Calculated properties

At the r2SCAN meta-GGA level, ScAu2Zn2Ga (space group P-3m1, #164) shows a resistivity–mean free path product along the worst axis of 13.9 ×10⁻¹⁶ Ω m².